Crystal	Space group	System	Functional	Remark	Total spin moment per cell [μ_B]	Largest on-site spin moment [μ_B]
Hg3 S1 Se1 Te1	Imm2	As_S defect, 1 in 5	vdW-DF-C09	doubtful	0.472	0.121
NpNa$_{5}$O$_{6}$	C2/m, No. 12	magnesium on the sodium site (site 3 of 3), 1 in 15	DFT (r2SCAN)	doubtful: the cell isn't fully relaxed	1	0.481
hexagonal chromium disilicide	-	cadmium on the silicon site, 4.17% Cd	DFT (r2SCAN)	-	1.921	0.917
VTi$_{2}$O$_{6}$	P4$_{2}$/mnm, No. 136	neutral titanium vacancy, 36-atom cell	DFT (r2SCAN)	-	0.000	0.000
Ga$_{3}$InN$_{4}$	P-4m2, No. 115	neutral indium vacancy, 32-atom cell	mTASK	-	3	0.571
Ni$_{2}$ScAsO$_{6}$	R3, No. 146	cadmium on the scandium site, 1 in 4	PBEsol+U	-	1	1.720
lead(II,IV) oxide (Pb$_{3}$O$_{4}$)	P4$_{2}$/mbc, No. 135	arsenic on the oxygen site (site 2 of 2), 1 in 16	DFT (PBEsol)	-	0.926	0.254
FeRuCrGe	R3m, No. 160	neutral chromium antisite on the iron site, 32-atom cell	rVV10	doubtful: the moment doesn't fit the electron count, so bands are partly filled on this k-mesh	0.896	1.892